DFT results

Compound; Symmetry; Case; Theory; Remark; Result
HgSiN2; R3m; -; PBEsol; doubtful: the average over energy may be far from the value at the Fermi level itself, and can even change the other way; density of states within about 0.4 eV of the Fermi energy 0.096 states/eV per atom
Pd3B (palladium boride); Pnma; C at the B position, 25% C; BLYP; -; density of states within about 0.4 eV of the Fermi energy 0.396 states/eV per atom
PTaC2; -; Sn at the P position (4-fold site) in a sheet, 1 in 8; PBE; -; density of states within about 0.4 eV of the Fermi energy 0.272 states/eV per atom
Ag3Sb; Pmm2; Zn substituting for Ag (site 3 of 3), 16.7% Zn; r²SCAN; -; density of states within about 0.4 eV of the Fermi energy 0.314 states/eV per atom
Fe; I4/mmm; neutral C interstitial, 32-atom cell; PBE; -; "density of states within about 0.4 eV of the Fermi energy 1.242 states/eV per atom; spin polarisation in the vicinity of the Fermi level 3.76 %; total magnetization of the cell 3.205 μ_B; largest local spin magnetic moment μ_spin 1.819 μ_B"
WTiTeSe3; -; sheet; PBE; -; "density of states within about 0.4 eV of the Fermi energy 0.583 states/eV per atom; alloy formation energy referenced to the corresponding WTiTe4 and WTiSe4 sheets -5.400 meV per atom"
HfVH4 (hafnium vanadium hydride); R-3m; -; LDA; doubtful; "density of states within about 0.4 eV of the Fermi energy 0.512 states/eV per atom; largest local spin magnetic moment μ_spin 0.276 μ_B"
intermetallic Ag2MgZn3; Cmcm; -; LDA; -; density of states within about 0.4 eV of the Fermi energy 0.208 states/eV per atom
TiGeSi; Fdd2; (100) slab, 6.1 Å film; BLYP; -; density of states within about 0.4 eV of the Fermi energy 0.797 states/eV per atom
face-centered cubic Li; -; neutral Li self-interstitial, 36-atom cell; PBEsol; -; density of states within about 0.4 eV of the Fermi energy 0.472 states/eV per atom
PtSnS2Se2; P-3m1; neutral S vacancy, 24-atom cell; LDA; doubtful: the average over energy may be far from the value at the Fermi level itself, and can even change the other way; density of states within about 0.4 eV of the Fermi energy 0.142 states/eV per atom
intermetallic AlIn; P4/mmm; -; LDA; -; density of states within about 0.4 eV of the Fermi energy 0.428 states/eV per atom
CdGeAs2; Amm2; Sb at the Ge position (site 2 of 2), 1 in 8; PBE; -; density of states within about 0.4 eV of the Fermi energy 0.296 states/eV per atom
rock salt VO; Fm-3m; Mo at the vanadium position, 1 in 16; PBEsol; -; density of states within about 0.4 eV of the Fermi energy 1.185 states/eV per atom
WTaS3Se; -; two-dimensional crystal; LDA; doubtful; density of states within about 0.4 eV of the Fermi energy 0.461 states/eV per atom
TiNbAl6; C2/m; -; PW91; -; density of states within about 0.4 eV of the Fermi energy 0.324 states/eV per atom
intermetallic Ni3RuPt2; C2/m; -; PBEsol; -; "density of states within about 0.4 eV of the Fermi energy 1.530 states/eV per atom; spin polarisation in the vicinity of the Fermi level -16.79 %; largest local spin magnetic moment μ_spin 0.527 μ_B"
HfZrTiN3 (hafnium zirconium titanium nitride); P3m1; Sc at the Zr position, 11.1% Sc; r²SCAN; -; density of states within about 0.4 eV of the Fermi energy 0.328 states/eV per atom
TiTa2NbC4 (titanium tantalum niobium carbide); P2/m; neutral Nb vacancy, 32-atom cell; PBEsol; -; density of states within about 0.4 eV of the Fermi energy 0.274 states/eV per atom
ScHf3Al12; P4mm; -; r²SCAN; -; density of states within about 0.4 eV of the Fermi energy 0.263 states/eV per atom
In4PAs2Sb; Cmmm; neutral P self-interstitial, 32-atom cell; PBEsol; -; density of states within about 0.4 eV of the Fermi energy 0.411 states/eV per atom
RuRhAl2; Pm; neutral Rh vacancy (site 1 of 3), 24-atom cell; PBE; doubtful; density of states within about 0.4 eV of the Fermi energy 0.361 states/eV per atom
Ba2Pd7Hg3O14 (barium palladium mercury oxide); C2/m; Sn at the Pd position (site 4 of 4), 1 in 7; PBE; -; density of states within about 0.4 eV of the Fermi energy 0.216 states/eV per atom
Hf4ZrN5; I4/mmm; O substituting for N (next to 2 Hf and 4 Zr), 20% O; LAK; -; density of states within about 0.4 eV of the Fermi energy 0.317 states/eV per atom